According to r2SCAN, GaN containing 10^15 Mg atoms/cm³, grown at 850 °C and anion richness 1 (0 = anion-poor, 1 = anion-rich) has a position of the Fermi level at 300 K of 0.298 eV and a thermal ionisation energy of the acceptor of 0.218 eV.